Sn5Rh3Sr2 [Ibam] by DFT-r2SCAN => field gradient Vzz (Sr) 1.53 ×10²¹ V/m², field gradient's asymmetry (Sr) 0.30, quadrupole coupling size (Sr) 11.3 MHz, highest NQR line (Sr) 1.87 MHz
SnRbCsTe3 [P-1] by r²SCAN+rVV10 => nearest neighbours (Sn–Te) 2.69 Å, nearest neighbours (Rb–Te) 3.66 Å, nearest neighbours (Cs–Te) 3.79 Å
OsCeNaH6 [F-43m] by DFT-r2SCAN => electron density of states mass 30 m_e, effective density of conduction states at 300 K 4e+21 per cm³, distance to the next conduction band of its spin 0.00 eV, distance to the conduction bottom of the other spin 0.49 eV, hole mass 15 m_e, hole density of states mass 19 m_e
Cd2P6O17 [P21/c] by r²SCAN + SOC => valence spin splitting 0.00 meV, valence spin splitting coefficient α 0.00 eV Å, conduction spin splitting 0.00 meV, conduction spin splitting coefficient α 0.00 eV Å
ScHfCuZn [P4mm] by DFT-r2SCAN => states at Fermi level with spin-orbit coupling 0.85 per eV per atom, cohesive energy with spin-orbit coupling 4.08 eV/atom
Ir2TaGe2 [Pnnm] by DFT-r2SCAN => electrons per atom (filled shells, Ta 5d) 4.0, band centre from the Fermi level (filled shells, Ta 5d) -3.30 eV, electrons per atom (filled shells, Ir 5d) 7.9, band centre from the Fermi level (filled shells, Ir 5d) -3.99 eV, electrons per atom (filled shells, Ge 4s) 1.4, band centre from the Fermi level (filled shells, Ge 4s) -9.75 eV
CoCrP2 [Pmc21] by DFT-r2SCAN => electrons per atom (filled shells, Cr 3d) 5.3, band centre from the Fermi level (filled shells, Cr 3d) -2.47 eV, electrons per atom (filled shells, Co 3d) 8.0, band centre from the Fermi level (filled shells, Co 3d) -2.41 eV, electrons per atom (filled shells, P 3p) 3.6, band centre from the Fermi level (filled shells, P 3p) -4.89 eV
TiPTe [Immm] by DFT-r2SCAN => electrons per atom (filled shells, Ti 3d) 2.9, band centre from the Fermi level (filled shells, Ti 3d) -2.28 eV, electrons per atom (filled shells, P 3p) 3.6, band centre from the Fermi level (filled shells, P 3p) -3.66 eV, electrons per atom (filled shells, Te 5s) 1.8, band centre from the Fermi level (filled shells, Te 5s) -11.49 eV
ZrSc3Li3S8 [R-3m] by DFT-r2SCAN => energy of formation -1.98 eV per atom
Zn5Cu7La [Imm2] by DFT-r2SCAN => states at the Fermi level per eV per atom of its element (La 5d) 1.29, states at the Fermi level per eV per atom of its element (La 4f) 0.073, states at the Fermi level per eV per atom of its element (Cu 3d) 0.097, states at the Fermi level per eV per atom of its element (Zn 3d) 0.011
Al3In2RhY3 [P-62m] by DFT-r2SCAN => colour CIELAB (L*) 76, colour CIELAB (a*) 3, colour CIELAB (b*) 5, colour CIELAB (C*) 6
Zn2Cu5Mg [P4/mmm] by DFT-r2SCAN (remark: metallic, and in good metals electrons carry most of the heat) => bulk over shear modulus 3.71, longitudinal sound speed 4.58 km/s, transverse sound speed 2.04 km/s, mean sound speed 2.30 km/s, Debye temperature 293 K, minimum lattice thermal conductivity 0.88 W/(m K)
Cu3Er2RbSe5 [Cmcm] by DFT-r2SCAN => mean Bader basin volume (Rb) 26.1 Å³, mean Bader basin volume (Er) 15.1 Å³, mean Bader basin volume (Cu) 14.8 Å³, mean Bader basin volume (Se) 29.8 Å³
Pt5PdFe6 [Immm] by DFT-r2SCAN => bulk modulus 210 GPa
Mg2IrGa3 [R-3m] by DFT-r2SCAN => states at the Fermi level per eV per atom of its element (Ir 5d) 0.55, states at the Fermi level per eV per atom of its element (Ga 4s) 0.057, states at the Fermi level per eV per atom of its element (Ga 4p) 0.37
AuRhZr6 [Pm-3] by DFT-r2SCAN => colour CIELAB (L*) 86, colour CIELAB (a*) -2, colour CIELAB (b*) 5, colour CIELAB (C*) 5